First-principles data

bare W(110) slab, reaction [C2H5O]* + MoF6 → F* + [C2H5O]MoF5 at a full inhibitor layer of ethanol (bound by EtOH → C2H5O* + ½ H2; 6.7 per nm²), 1.48 nm² cell
functional: optB88-vdW//r2SCAN+rVV10
remark: not checked against measurements; the top may be a constrained point on the way into the layer
energy of the transition state with respect to the separated reactants: -0.25 eV

amorphous SiO2 surface bearing 4.1 OH groups per nm², reaction O-[C6H15Si]* + HfCl4 → O-HfCl3* + [C6H15Si]Cl at a full inhibitor layer of (tert-butyl)(dimethylamino)dimethylsilane (bound by SiMe2(tBu)(NMe2) + H* → SiC6H15* + C2H7N; 2.1 per nm²), less one molecule per cell,, 1.45 nm² cell
functional: ωB97M-V//r2SCAN+rVV10
remark: not checked against measurements; one patch of a glass that a learned potential made; the slab has a lower form
energy of the transition state with respect to the separated reactants: 0.90 eV
reaction barrier from the adsorbed state: 2.22 eV
adsorbed-product state energy with respect to the isolated reactants: -0.42 eV
ΔEr for non-interacting reactants going to non-interacting products: 0.24 eV

bare Ru(0001) slab, reaction HfCl4 → HfCl3* + Cl* at a full inhibitor layer of 1-hexene (bound by BuCHCH2 → C6H11* + ½ H2; 4.4 per nm²), 1.57 nm² cell
functional: optB88-vdW//r2SCAN+rVV10
remark: not checked against measurements; the inhibitors move aside, over an unknown barrier; the top may be a constrained point on the way into the layer
energy of the transition state with respect to the separated reactants: 0.64 eV
increase in TS energy caused by the inhibitor, relative to the uninhibited surface, each at its best site: 2.89 eV

bare Cu(111), reaction Ru(EtCp)2 → C14H17Ru* + H* (by C-H scission; Ru(EtCp)2 = bis(ethylcyclopentadienyl)ruthenium) at a full inhibitor layer of (dimethylamino)dimethyl(octyl)silane (bound by SiMe2(nOct)(NMe2) → SiC12H28N* + ½ H2; 1.3 per nm²), less one molecule per cell,, 1.48 nm² cell
functional: rev-vdW-DF2//r2SCAN+rVV10
remark: not checked against measurements
energy of the transition state with respect to the separated reactants: 0.44 eV
reaction barrier from the adsorbed state: 1.64 eV
increase in TS energy caused by the inhibitor, relative to the uninhibited surface, each at its best site: 0.10 eV
adsorbed-product state energy with respect to the isolated reactants: -0.61 eV

hydroxylated monoclinic HfO2(-111) slab with a terminal OH density of 2.3 nm⁻² and a bridging OH density of 2.3 nm⁻², reaction [C4H9S]* + MoO2Cl2 → Cl* + [C4H9S]MoO2Cl* at a full inhibitor layer of butanethiol (bound by BuSH + OH* → C4H9S* + H2O; 3.8 per nm²), less one molecule per cell,, 1.31 nm² cell
functional: optB88-vdW//r2SCAN+rVV10
remark: not checked against measurements; from a constrained structure, not a true saddle
energy of the transition state with respect to the separated reactants: -1.02 eV
reaction barrier from the adsorbed state: 0.84 eV

bare Mo(110), reaction [O]* + Mo(CO)6 → [O]Mo(CO)5* + CO at a full inhibitor layer of acetic acid (bound by AcOH → C2H3O* + O* + ½ H2; 3.9 per nm²), 1.54 nm² cell
functional: r2SCAN+rVV10
remark: not checked against measurements; the top may be a constrained point on the way into the layer
energy of the transition state with respect to the separated reactants: 0.43 eV

Si0.5Ge0.5(100) with OH on the Si end and H on the Ge end of each dimer, placed on alternate sides of the row, reaction O-[C3H9Si]* + HfCl4 → O-HfCl3* + [C3H9Si]Cl at a full inhibitor layer of (dimethylamino)trimethylsilane (bound by SiMe3(NMe2) + H* → SiC3H9* + C2H7N; 3.3 per nm²), 1.22 nm² cell
functional: HSE06-D3(BJ)//r2SCAN+rVV10
remark: not checked against measurements; a higher saddle may lie on the way; one random arrangement of the alloy
energy of the transition state with respect to the separated reactants: 2.17 eV
reaction barrier from the adsorbed state: 2.60 eV

bare (100) face of TiN, reaction [C4H7O]* + Mo(PhEt)2 → [C4H7O]Mo(PhEt)* + PhEt (Mo(PhEt)2 = bis(ethylbenzene)molybdenum) at a full inhibitor layer of butanal (bound by butanal → C4H7O* + ½ H2; 5.6 per nm²), less one molecule per cell,, 1.78 nm² cell
functional: optB88-vdW//r2SCAN+rVV10
remark: not checked against measurements; from a constrained structure, not a true saddle; the true top may be higher
energy of the transition state with respect to the separated reactants: 0.32 eV

clean c-TaN(100), distorted, reaction MoCl5 → MoCl4* + Cl* at a full inhibitor layer of butylphosphonic acid (bound by BuPO3H2 → PC4H10O3* + ½ H2; 5.2 per nm²), 1.54 nm² cell
functional: optB88-vdW//r2SCAN+rVV10
remark: not checked against measurements; a structure isn't fully relaxed; from a constrained structure, not a true saddle; the ideal slab's distortion is peculiar to this cell
energy of the transition state with respect to the separated reactants: 3.67 eV
increase in TS energy caused by the inhibitor, relative to the uninhibited surface, each at its best site: 10.41 eV

non-crystalline RuO2 skin on Ru(0001) carrying 3.8 OH groups per nm² (native oxide of ruthenium, modelled), reaction MoCl5 → MoCl4* + Cl* at a full inhibitor layer of aniline (bound by aniline + OH* → C6H6N* + H2O; 3.8 per nm²), 1.57 nm² cell
functional: optB88-vdW//r2SCAN+rVV10
remark: not checked against measurements; from a constrained structure, not a true saddle; its electronic state is in doubt; one patch of a glass that a learned potential made; the top may be a constrained point on the way into the layer
energy of the transition state with respect to the separated reactants: -0.09 eV
increase in TS energy caused by the inhibitor, relative to the uninhibited surface, each at its best site: 1.90 eV

NiSi(010) (bare, space group Pnma, shortest axis b), reaction Ru(EtCp)2 → Ru(EtCp)* + EtCp* (Ru(EtCp)2 = bis(ethylcyclopentadienyl)ruthenium) at a full inhibitor layer of butanethiol (bound by BuSH → C4H9S* + H*; 4.4 per nm²), less one molecule per cell,, 1.13 nm² cell
functional: rev-vdW-DF2//r2SCAN+rVV10
remark: not checked against measurements; from a constrained structure, not a true saddle; the reference layer relaxed to a lower form; the slab has a lower form
energy of the transition state with respect to the separated reactants: 3.85 eV
reaction barrier from the adsorbed state: 4.43 eV
increase in TS energy caused by the inhibitor, relative to the uninhibited surface, each at its best site: 5.36 eV

bare Pt(111), reaction Ru(tmm)(CO)3 → Ru(tmm)(CO)2* + CO* (Ru(tmm)(CO)3 = tricarbonyl(trimethylenemethane)ruthenium) at a full inhibitor layer of acetic acid (bound by AcOH → C2H3O2* + ½ H2; 7.2 per nm²), 1.67 nm² cell
functional: r2SCAN+rVV10
remark: not checked against measurements; from a constrained structure, not a true saddle; the inhibitors move aside, over an unknown barrier
energy of the transition state with respect to the separated reactants: 3.39 eV
reaction barrier from the adsorbed state: 3.77 eV
increase in TS energy caused by the inhibitor, relative to the uninhibited surface, each at its best site: 7.09 eV